InAl2N3 [Imm2, No. 44] (+2.4% biaxial strain parallel to (001)) was studied in PET-MAD-S 1.6 (machine-learned potential), where its atomic volume equals 12.2 Å³ per atom.